La–Y co-doped polar o-phase HfO$_2$ (Pca2_1) with La on 6.25% and Y on 6.25% of cation sites, compensated by vacancies on 3.12% of O sites, stress-free, one quasi-random Hf28La2Y2O62 cell, uniform polarization reversal with oxygen crossing the cation planes, through Pbcm by PBEsol (remark: the same calculation in r2SCAN+rVV10 missed its lab check; real films switch at far lower fields) => E$_c$ (intrinsic, max. path slope, forward) 26.6 MV/cm, intrinsic coercive field from the maximum slope of the switching path, backward 17.7 MV/cm
polar o-Hf$_{0.5}$Zr$_{0.5}$O$_2$ with 6.25% of the cations replaced by La and 1.56% of the O sites left vacant as compensation, (001) film at -3% biaxial strain, one quasi-random Hf15Zr15La2O63 cell, uniform polarization reversal with oxygen crossing the cation planes, through Pbcm by r2SCAN+rVV10 (remark: this method missed its lab check; real films switch at far lower fields) => E$_c$ (intrinsic, max. path slope, forward) 19.0 MV/cm, intrinsic coercive field from the maximum slope of the switching path, backward 16.5 MV/cm
polar orthorhombic Hf$_{0.75}$Zr$_{0.25}$O$_2$ (S.G. 29, Pca21), 1.56% O site vacancies, uncompensated, stress-free, one quasi-random Hf24Zr8O63 cell, uniform polarization reversal through the tetragonal structure by r2SCAN (remark: the same calculation in r2SCAN+rVV10 missed its lab check; real films switch at far lower fields) => E$_c$ (intrinsic, max. path slope, forward) 15.6 MV/cm, intrinsic coercive field from the maximum slope of the switching path, backward 16.2 MV/cm
polar o-ZrO$_2$ with 6.25% of the cations replaced by Gd and 1.56% of the O sites left vacant as compensation, (001) film at -1% biaxial strain, one quasi-random Zr30Gd2O63 cell, uniform polarization reversal with the polar and spacer layers swapping roles by r2SCAN (remark: the same calculation in r2SCAN+rVV10 missed its lab check; real films switch at far lower fields) => E$_c$ (intrinsic, max. path slope, forward) 5.0 MV/cm, intrinsic coercive field from the maximum slope of the switching path, backward 5.0 MV/cm
Zn$_{0.67}$Mg$_{0.33}$O (wurtzite), Y content 4.17% of cation sites, compensating cation vacancies 2.08% of cation sites, stress-free, one quasi-random Zn29Mg16Y2O48 cell, uniform polarization reversal through the layered hexagonal structure by LDA (remark: the same calculation in r2SCAN+rVV10 missed its lab check; real films switch at far lower fields) => E$_c$ (intrinsic, max. path slope, forward) 8.8 MV/cm, intrinsic coercive field from the maximum slope of the switching path, backward 7.6 MV/cm
polar orthorhombic (Pca21) Hf$_{0.5}$Zr$_{0.5}$O$_2$ with La on 12.5% of the cation sites and Ta on 12.5% of the cation sites, stress-free, one quasi-random Hf12Zr12La4Ta4O64 cell, uniform polarization reversal with oxygen crossing the cation planes, through Pbcm by r2SCAN+rVV10 (remark: this method missed its lab check; the polar phase is strongly distorted; real films switch at far lower fields) => E$_c$ (intrinsic, max. path slope, forward) 12.6 MV/cm, intrinsic coercive field from the maximum slope of the switching path, backward 13.9 MV/cm
wz-Ga$_{0.75}$Sc$_{0.25}$N with a cation-site B concentration of 12.5%, stress-free, one quasi-random Ga30Sc12B6N48 cell, uniform polarization reversal through the layered hexagonal structure by r2SCAN (remark: the same calculation in r2SCAN+rVV10 missed its lab check; real films switch at far lower fields) => E$_c$ (intrinsic, max. path slope, forward) 26.6 MV/cm, intrinsic coercive field from the maximum slope of the switching path, backward 28.1 MV/cm
polar orthorhombic (Pca21) ZrO2 with Sr on 3.12% of the cation sites and compensating vacancies on 1.56% of the O sites, stress-free, one quasi-random Zr31SrO63 cell, uniform polarization reversal through the tetragonal structure by PBEsol (remark: the same calculation in r2SCAN+rVV10 missed its lab check; real films switch at far lower fields) => E$_c$ (intrinsic, max. path slope, forward) 8.0 MV/cm, intrinsic coercive field from the maximum slope of the switching path, backward 4.9 MV/cm
polar orthorhombic (Pca21) Hf0.5Zr0.5O2, (001) film at +1% biaxial strain, one quasi-random Hf16Zr16O64 cell, uniform polarization reversal through the tetragonal structure by r2SCAN (remark: the same calculation in r2SCAN+rVV10 missed its lab check; real films switch at far lower fields) => E$_c$ (intrinsic, max. path slope, forward) 10.5 MV/cm, intrinsic coercive field from the maximum slope of the switching path, backward 10.5 MV/cm
wz-Al$_{0.67}$Sc$_{0.33}$N with a cation-site La concentration of 16.7%, (0001) film at +3% biaxial strain, one quasi-random Al24Sc16La8N48 cell, uniform polarization reversal through the layered hexagonal structure by r2SCAN (remark: the same calculation in r2SCAN+rVV10 missed its lab check; real films switch at far lower fields) => E$_c$ (intrinsic, max. path slope, forward) 16.6 MV/cm, intrinsic coercive field from the maximum slope of the switching path, backward 15.2 MV/cm
Li/Ga co-substituted wurtzite ZnO with cation-site fractions of 4.17% Li and 4.17% Ga, stress-free, one quasi-random Zn44Li2Ga2O48 cell, uniform polarization reversal through the layered hexagonal structure by PBEsol (remark: the same calculation in r2SCAN+rVV10 missed its lab check; real films switch at far lower fields) => E$_c$ (intrinsic, max. path slope, forward) 18.6 MV/cm, intrinsic coercive field from the maximum slope of the switching path, backward 17.7 MV/cm
tin-doped Hf$_{0.5}$Zr$_{0.5}$O$_2$ in the polar Pca2_1 phase, Sn on 6.25% of cation sites, stress-free, one quasi-random Hf15Zr15Sn2O64 cell, uniform polarization reversal with the polar and spacer layers swapping roles by PBEsol (remark: the same calculation in r2SCAN+rVV10 missed its lab check; another path to the same state is lower; real films switch at far lower fields) => E$_c$ (intrinsic, max. path slope, forward) 13.3 MV/cm, intrinsic coercive field from the maximum slope of the switching path, backward 13.7 MV/cm
layered Sr-doped Pca2₁ HfO$_2$, Sr on 6.25% of cation sites filling adjacent cation planes ⊥ b in turn, with compensating vacancies on 3.12% of O sites, stress-free, Hf30Sr2O62 cell, uniform polarization reversal with the polar and spacer layers swapping roles by r2SCAN (remark: the same calculation in r2SCAN+rVV10 missed its lab check; real films switch at far lower fields) => E$_c$ (intrinsic, max. path slope, forward) 16.2 MV/cm, intrinsic coercive field from the maximum slope of the switching path, backward 11.6 MV/cm
wurtzite GaN with Sc on 8.33% of the cation sites, (0001) film at +2% biaxial strain, one quasi-random Ga44Sc4N48 cell, uniform polarization reversal through the layered hexagonal structure by r2SCAN+rVV10 (remark: this method missed its lab check; real films switch at far lower fields) => E$_c$ (intrinsic, max. path slope, forward) 33.2 MV/cm, intrinsic coercive field from the maximum slope of the switching path, backward 33.2 MV/cm
polar o-HfO$_2$ with 6.25% of the cations replaced by Sm and 1.56% of the O sites left vacant as compensation, stress-free, one quasi-random Hf30Sm2O63 cell, uniform polarization reversal through the tetragonal structure by r2SCAN (remark: the same calculation in r2SCAN+rVV10 missed its lab check; the tetragonal structure is distorted; real films switch at far lower fields) => E$_c$ (intrinsic, max. path slope, forward) 14.8 MV/cm, intrinsic coercive field from the maximum slope of the switching path, backward 10.7 MV/cm
polar o-HfO$_2$ with 3.12% of the cations replaced by Ba and 1.56% of the O sites left vacant as compensation, (001) film at +1% biaxial strain, one quasi-random Hf31BaO63 cell, uniform polarization reversal with oxygen crossing the cation planes, through Pbcm by r2SCAN+rVV10 (remark: this method missed its lab check; real films switch at far lower fields) => E$_c$ (intrinsic, max. path slope, forward) 18.7 MV/cm, intrinsic coercive field from the maximum slope of the switching path, backward 17.8 MV/cm